formula & space group & functional & result \\
\hline
Sr3Au2Sb2 & C2/m & r2SCAN+rVV10 & ρλ figure of merit along the worst transport axis 79.6 ×10⁻¹⁶ Ω m² \\
Pt2AuGa2 & P4/mbm & r²SCAN & D(EF) with spin-orbit interaction 0.21 per eV per atom \\
La₆Co₂Ir & P3̄1m & r2SCAN+rVV10 & free-carrier plasma frequency 3.44 eV; r.m.s. Fermi speed 4.27 ×10⁵ m/s; resistivity–mean free path product (ρλ) 18.9 ×10⁻¹⁶ Ω m²; minimum plasma energy ħω_p 3.29 eV; maximum plasma frequency 3.52 eV; electrical resistivity times electron mean free path (ρ·λ) for transport along the best axis 18.7 ×10⁻¹⁶ Ω m² \\
Ti₄PdZn₅ & P4/mmm & r²SCAN & 450 nm reflectance 49 %; 550 nm reflectance 54 %; 633 nm reflectance 57 %; 650 nm reflectance 58 % \\
Fr₂RbHg₂F₇ & I4/mmm & r²SCAN & r²SCAN bandgap excluding SOC 1.82 eV \\
CoNbTe₂ & P3m1 & r2SCAN+rVV10 & average Bader volume per Co atom 13.2 Å^3; average Bader volume per Nb atom 14.6 Å^3; average Bader volume per Te atom 33.5 Å^3 \\
Mg₄PtAu₂ & R3̄m & r²SCAN & CIELAB lightness L* 85; a* value 0.00; color parameter b* -1; chroma C* 1 \\
CaB4 & P4/mbm & r²SCAN & imaginary part of the interband dielectric function at 0.5 eV 1.5; imaginary part of the interband dielectric function at 0.75 eV 6.1; imaginary part of the interband dielectric function at 1 eV 5.9; imaginary part of the interband dielectric function at 1.25 eV 6.1; imaginary part of the interband dielectric function at 1.5 eV 6.6; imaginary part of the interband dielectric function at 2 eV 6.2 \\
Zn₃BeSe₄ & I4̄2m & r²SCAN & modulus of rigidity 35.2 GPa; Young's modulus 90.1 GPa; Poisson's ratio σ 0.28; ρ_calc 5.10 g/cm3; K 68.7 GPa; elastic anisotropy (universal index) 0.65 \\
SrGa₂Br₈ & C2/m & r2SCAN+rVV10 & electron band mass 0.46 mₑ \\
alpha-Bi(SeO₃)Cl & - & r²SCAN & bulk elastic modulus 24 GPa \\
SrPt(PO₄)₂ & C2/c & r²SCAN & average Bader volume per Sr atom 17.5 Å^3; average Bader volume per Pt atom 12.1 Å^3; average Bader volume per P atom 2.9 Å^3; average Bader volume per O atom 14.7 Å^3 \\